According to r²SCAN+rVV10, Ca3Pd4B4C3 (space group I4/mmm) has a net magnetic moment μ of 0.0 Bohr magnetons per atom.
At the r2SCAN meta-GGA level, HfB2O5 (space group I41/amd) shows a net magnetic moment μ of 0.0 Bohr magnetons per atom.
At the DFT (PBEsol) level, VZrF6 (space group Fm-3m) shows a net magnetic moment μ of 0.0 Bohr magnetons per atom.
At the r2SCAN meta-GGA level, Na2Ba2B10O19H2 (space group C2) shows a net magnetic moment μ of 0.0 Bohr magnetons per atom.
At the DFT (PBE) level, YBO3 (yttrium borate) (space group P21/c) shows a net magnetic moment μ of 0.0 Bohr magnetons per atom.
According to r2SCAN meta-GGA, RhScS3 (space group P-1) has a net magnetic moment μ of 0.0 Bohr magnetons per atom.
According to r2SCAN meta-GGA, MgZn3O4 (space group Cm) has a net magnetic moment μ of 0.0 Bohr magnetons per atom.
According to r²SCAN+rVV10, LiH2PO4 (lithium dihydrogen phosphate) (space group C2) has a net magnetic moment μ of 0.0 Bohr magnetons per atom.
According to r²SCAN+U, CrCs2F4 (space group Cmce) (remark: the magnetic order is undecided) has a net magnetic moment μ of 0.6 Bohr magnetons per atom.
At the r²SCAN+rVV10 level, BeZnGe2N4 (space group P-42m) shows a net magnetic moment μ of 0.0 Bohr magnetons per atom.
At the r2SCAN meta-GGA level, B19 MoIr (space group Pmma) shows a net magnetic moment μ of 0.0 Bohr magnetons per atom.
According to DFT (PBE), CeNi2 (space group Imma) has a net magnetic moment μ of 0.0 Bohr magnetons per atom.
At the r²SCAN+rVV10 level, BaThBr6 (space group C2/c) shows a net magnetic moment μ of 0.0 Bohr magnetons per atom.
According to r2SCAN meta-GGA, Mo2Si2N5 (space group R3m) has a net magnetic moment μ of 0.0 Bohr magnetons per atom.
At the r2SCAN meta-GGA level, BeBF5 (space group Pnma) shows a net magnetic moment μ of 0.0 Bohr magnetons per atom.
At the r2SCAN meta-GGA level, Tb3Ca2Si3 (space group P63/mcm) (remark: 4f moments left out) shows a net magnetic moment μ of 0.1 Bohr magnetons per atom.